Computed values

compound  case  method  remark  result
amorphous HfO2 with 6.7 OH per nm²  reaction [C4H10O3Si]H* + Hf(NMe2)4 → [C4H10O3Si]Hf(NMe2)3* + HNMe2 (Hf(NMe2)4 = tetrakis(dimethylamido)hafnium) at a full inhibitor layer of butyltrihydroxysilane (bound by Si(nBu)(OH)3 + OH* → SiC4H11O3* + H2O; 4.2 per nm²), less one molecule per cell,, 1.19 nm² cell  HSE06-D3(BJ)//r2SCAN+rVV10  not checked against measurements; one patch of a glass that a learned potential made; the reference layer relaxed to a lower form  E$_{TS}$ relative to the separated reactants -0.78 eV; activation barrier from the adsorbed state 0.20 eV; ΔE, separated reactants → adsorbed products -1.83 eV; reaction energy between isolated reactants and isolated products -1.31 eV
clean (110) surface of tungsten  tetrakis(dimethylamido)hafnium adsorbed on a full inhibitor layer of (3-aminopropyl)triethoxysilane (bound by APTES → SiC7H18NO2* + C2H5O*; 1.3 per nm²), less one molecule per cell,, 1.48 nm² cell  transition-state theory on rev-vdW-DF2//r2SCAN+rVV10  not checked against measurements; the inhibitors move aside, over an unknown barrier; with estimated vibrations  activation energy for molecular desorption from the Arrhenius equation at 250 °C 2.10 eV; log10 of the first-order rate constant for molecular desorption in s⁻¹ at 150 °C -1.4; log10 of the first-order rate constant for molecular desorption in s⁻¹ at 250 °C 3.4; log10 of the first-order rate constant for molecular desorption in s⁻¹ at 350 °C 6.7
amorphous Al$_2$O$_3$ with 7.2 OH/nm²  reaction [C8H18O3P]* + Mo(CO)6 → [C8H18O3P]Mo(CO)5* + CO at a full inhibitor layer of octylphosphonic acid (bound by OctPO3H2 → OctPO3H2*; 4.5 per nm²), less one molecule per cell,, 1.11 nm² cell, gas at 10 Pa  transition-state theory on r2SCAN+rVV10  not checked against measurements; one patch of a glass that a learned potential made; the reference layer relaxed to a lower form; the slab has a lower form; with estimated vibrations  log10 of the net turnover frequency in s⁻¹ at 150 °C, neglecting competing reactions -14.4; log10 of the net turnover frequency in s⁻¹ at 250 °C, neglecting competing reactions -11.7; log10 of the net turnover frequency in s⁻¹ at 350 °C, neglecting competing reactions -9.8
Cu2O(100) with 5.6 bridging OH per nm² (a model of copper's native oxide), carrying the product of O-H* + Ru(dmpd)2 → O-Ru(dmpd)* + Hdmpd  H2 adsorbed, 1.43 nm² cell  HSE06-D3(BJ)//r2SCAN+rVV10  not checked against measurements; a bond of the adsorbed molecule is much longer than in the gas; the precursor's own reaction is doubtful; the reference surface relaxed to a lower form  ΔE$_{ads}$ for the molecularly adsorbed state (negative = stable) -0.10 eV
clean (0001) surface of ruthenium  reaction Rh(acac)3 → Rh(acac)2* + acac* (Rh(acac)3 = tris(acetylacetonato)rhodium), 1.57 nm² cell  RPBE//r2SCAN+rVV10  r2SCAN+rVV10 missed its lab check on barriers; crowded by its periodic images; from a constrained structure, not a true saddle; the adsorbed molecule has a nearly broken bond  activation barrier from the adsorbed state 0.79 eV
bare Cu(111)  (cyclopentadienyl)trimethoxohafnium adsorbed on a full inhibitor layer of acetic acid (bound by AcOH → C2H3O2* + ½ H2; 6.7 per nm²), less one molecule per cell,, 1.48 nm² cell, gas at 10 Pa  transition-state theory on rev-vdW-DF2//r2SCAN+rVV10  not checked against measurements; with estimated vibrations  log10 θ$_{mol}$,eq (fractional, non-reactive) at 250 °C -9.3
wurtzite CoO(0001) with 5.7 bridging OH per nm² (a model of cobalt's native oxide)  reaction Mo(PhEt)2 → Mo(PhEt)* + PhEt (Mo(PhEt)2 = bis(ethylbenzene)molybdenum), 1.40 nm² cell  optB88-vdW//r2SCAN+rVV10  not checked against measurements; this method nearly closes the oxide's gap  ΔE, separated reactants → adsorbed products -2.02 eV; reaction energy between isolated reactants and isolated products -1.13 eV; byproduct desorption energy, E$_{des}$ 0.90 eV
amorphous SiO2 with 4.1 OH per nm²  H2O adsorbed on a full inhibitor layer of butanoic acid (bound by nPrCOOH + OH* → C4H7O2* + H2O; 3.4 per nm²), 1.45 nm² cell  transition-state theory on optB88-vdW//r2SCAN+rVV10  r2SCAN+rVV10 missed its lab check on layers' densities and losses; one patch of a glass that a learned potential made; the slab has a lower form  activation energy for molecular desorption from the Arrhenius equation at 250 °C 0.39 eV; log10 of the first-order rate constant for molecular desorption in s⁻¹ at 150 °C 11.3; log10 of the first-order rate constant for molecular desorption in s⁻¹ at 250 °C 12.3; log10 of the first-order rate constant for molecular desorption in s⁻¹ at 350 °C 12.9
bare TiN(100)  reaction AlH3(NMe3) → AlH2(NMe3)* + H* (AlH3(NMe3) = trihydrido(trimethylamine)aluminium), 1.16 nm² cell  r2SCAN+rVV10  not checked against measurements; its electronic state is in doubt  ΔE, separated reactants → adsorbed products -1.22 eV
bare NiAl(110)  reaction Hf(OtBu)4 → C16H35HfO4* + H* (by C-H scission; Hf(OtBu)4 = tetrakis(tert-butoxo)hafnium), 0.92 nm² cell  RPBE//r2SCAN+rVV10  r2SCAN+rVV10 missed its lab check on barriers; crowded by its periodic images  activation barrier from the adsorbed state 1.10 eV; E$_{TS}$ relative to the separated reactants 3.63 eV
clean (110) surface of molybdenum  reaction Mo(CO)6 → Mo(CO)6* (between the inhibitors) at a full inhibitor layer of iodoethane (bound by EtI → C2H5* + I*; 2.6 per nm²), less one molecule per cell,, 1.54 nm² cell, gas at 10 Pa  transition-state theory on r2SCAN+rVV10  not checked against measurements; from a constrained structure, not a true saddle; the inhibitors move aside, over an unknown barrier; the top is only an upper limit; the top may be a constrained point on the way into the layer; with estimated vibrations  log10 of the reverse rate constant in s⁻¹ at 250 °C -17.0; log10 γ (γ = reaction probability per collision) at 250 °C 0.0
bare Mo(110) relative to amorphous HfO$_2$ carrying F at 6.7 nm⁻²  initial uptake of MoOCl4 with no inhibitor, precursor at 10 Pa  transition-state theory on optB88-vdW//r2SCAN+rVV10 (no better than guessing on published processes)  r2SCAN+rVV10 missed its lab check on sticking probabilities; first steps on ideal surfaces, not a film's selectivity; one patch of a glass that a learned potential made; the slab has a lower form; this approach missed its lab check on selectivity; uptake on Mo(110) may be too high; uptake on fluorinated HfO2 may be too low  log10 of the uptake rate on Mo(110) over that on fluorinated HfO$_2$ at 250 °C 0.8
Si(100)-(2×1), with one H on each dimer atom, carrying the product of Ru(PhEt)(Et-chd) → Ru(PhEt)* + Et-chd  reaction RuH(PhEt)* + H2 → RuH(H2)* + PhEt, 1.18 nm² cell, gas at 10 Pa  transition-state theory on rev-vdW-DF2//r2SCAN+rVV10  not checked against measurements; a lower path may exist; the adsorbed product is no minimum; the precursor's own reaction is doubtful; the products lie above the transition state  log10 of the net turnover frequency in s⁻¹ at 150 °C, neglecting competing reactions -12.4; log10 of the net turnover frequency in s⁻¹ at 250 °C, neglecting competing reactions -8.5; log10 of the net turnover frequency in s⁻¹ at 350 °C, neglecting competing reactions -6.0; log10 of the net turnover frequency in s⁻¹ at 450 °C, neglecting competing reactions -4.4
amorphous RuO$_2$ film on Ru(0001) bearing 3.8 OH/nm² (model of the native oxide on Ru)  reaction MoO2Br2 → MoO2Br* + Br*, 1.57 nm² cell, gas at 10 Pa  transition-state theory on optB88-vdW//r2SCAN+rVV10  r2SCAN+rVV10 missed its lab check on sticking probabilities; includes a change of the surface's moments; its electronic state is in doubt; one patch of a glass that a learned potential made; the adsorbed molecule has a nearly broken bond; the saddle may be that of another motion; with estimated vibrations  base-10 logarithm of the unimolecular rate constant from the adsorbed state in s⁻¹ at 250 °C 3.3
clean (111) surface of platinum  reaction HfCp(NMe2)3 → Hf(NMe2)3* + C5H5* (HfCp(NMe2)3 = (cyclopentadienyl)tris(dimethylamido)hafnium), 1.07 nm² cell  RPBE//r2SCAN+rVV10  r2SCAN+rVV10 missed its lab check on barriers; a lower path may exist; crowded by its periodic images; its electronic state is in doubt  activation barrier from the adsorbed state 0.73 eV; E$_{TS}$ relative to the separated reactants 1.63 eV
Ge(100)-(2×1), with one H on each dimer atom  reaction Ge-H* + MoOCl4 → Ge-Cl* + MoHOCl3, 1.28 nm² cell  optB88-vdW//r2SCAN+rVV10  not checked against measurements  ΔE, separated reactants → adsorbed products -0.58 eV; reaction energy between isolated reactants and isolated products -0.11 eV; byproduct desorption energy, E$_{des}$ 0.48 eV
amorphous Ta2O5 with 4.7 OH per nm²  reaction MoCl5 → MoCl4* + Cl* at a full inhibitor layer of aniline (bound by aniline + OH* → C6H6N* + H2O; 3.9 per nm²), less one molecule per cell,, 1.27 nm² cell, gas at 10 Pa  transition-state theory on optB88-vdW//r2SCAN+rVV10  not checked against measurements; a product has no bond to the surface, and might desorb; an unconfirmed saddle; one patch of a glass that a learned potential made; the adsorbed precursor is ionized, so this holds only at about one per cell; the product can fall back, so it assumes a further step that takes 1 s; the slab has a lower form; with estimated vibrations  log10 of the net turnover frequency in s⁻¹ at 550 °C, neglecting competing reactions -8.3
amorphous WO$_3$, OH coverage 4.1 nm⁻² (native WOx model)  reaction O-H* + MoO2Cl2 → O-MoO2Cl* + HCl at a full inhibitor layer of butylphosphonic acid (bound by BuPO3H2 + OH* → PC4H10O3* + H2O; 1.4 per nm²), less one molecule per cell,, 1.46 nm² cell, gas at 10 Pa  transition-state theory on HSE06-D3(BJ)//r2SCAN+rVV10  not checked against measurements; a lower path may exist; from a constrained structure, not a true saddle; one patch of a glass that a learned potential made; the constraint may raise the top; with estimated vibrations  base-10 logarithm of the unimolecular rate constant from the adsorbed state in s⁻¹ at 400 °C 6.8
bare C54 TiSi$_2$(001) surface  reaction [C2H5O]* + MoCl5 → Cl* + [C2H5O]MoCl4 at a full inhibitor layer of ethanol (bound by EtOH → C2H5O* + H*; 5.1 per nm²), 1.57 nm² cell  optB88-vdW//r2SCAN+rVV10  not checked against measurements; an unconfirmed saddle; the slab has a lower form  E$_{TS}$ relative to the separated reactants -0.62 eV
bare CoSi$_2$(111) with the surface stacking sequence Si/Co/Si  reaction MoO2Cl2 → MoO2Cl* + Cl* at a full inhibitor layer of butanethiol (bound by BuSH → C4H9S* + H*; 3.6 per nm²), less one molecule per cell,, 1.10 nm² cell, gas at 10 Pa  transition-state theory on optB88-vdW//r2SCAN+rVV10  not checked against measurements; the product can fall back, so it assumes a further step that takes 1 s; with estimated vibrations  log10 of the net turnover frequency in s⁻¹ at 250 °C, neglecting competing reactions -2.5; log10 of the net turnover frequency in s⁻¹ at 400 °C, neglecting competing reactions -2.1; log10 of the net turnover frequency in s⁻¹ at 550 °C, neglecting competing reactions -4.0
amorphous MoO$_3$, OH coverage 4.1 nm⁻² (native MoOx model)  reaction [C4H9O3P]H* + MoCl5 → [C4H9O3P]MoCl4* + HCl at a full inhibitor layer of butylphosphonic acid (bound by BuPO3H2 + OH* → PC4H10O3* + H2O; 3.4 per nm²), less one molecule per cell,, 1.46 nm² cell  rev-vdW-DF2//r2SCAN+rVV10  not checked against measurements; a chelated product may be lower; one patch of a glass that a learned potential made; the reference layer relaxed to a lower form  reaction energy between isolated reactants and isolated products 0.36 eV